Computed values

According to r2SCAN+rVV10, a (-111)-oriented surface of triclinic CLa31Te23Y (P1, no. 1) has a γ_surf of 0.92 J/m2. According to r²SCAN, Na2La2Cu(BO3)3 (Ima2) has a ΔE_f of -2.70 eV atom⁻¹. At the r2SCANh level, monoclinic Cs2GaSSe4Ta (C2, no. 5) shows a mean atomic volume of 32.9 Å3/atom. According to r²SCAN, cubic Ag3Ir3O11 (Pn-3, no. 201) has a theoretical density of 8.90 g/cm³, a decomposition energy ΔE_d (compound minus competing phases) of 165 meV atom⁻¹, an atomization energy per atom of 4.02 eV atom⁻¹ and a density of states at the Fermi level of 0.42 per eV per atom. At the r²SCAN level, monoclinic C3Ca2Ta2 (C2/m, no. 12) shows a theoretical density of 7.44 g/cm³, an atomization energy per atom of 6.44 eV atom⁻¹ and a density of states at the Fermi level of 0.338 per eV per atom. At the r²SCAN level, Rb3Ti8O8N4 (P-3m1) shows a ΔE_f of -2.48 eV atom⁻¹. At the r²SCAN level, orthorhombic CuNZr3 (Cmcm, no. 63) shows a theoretical density of 7.04 g/cm³, a decomposition energy ΔE_d (compound minus competing phases) of -26 meV atom⁻¹, an atomization energy per atom of 6.10 eV atom⁻¹ and a density of states at the Fermi level of 0.66 per eV per atom. At the r²SCAN level, a (210)-oriented surface of cubic Hf3Pt (Pm-3n, no. 223) shows an E_vac − E_F of 3.85 eV.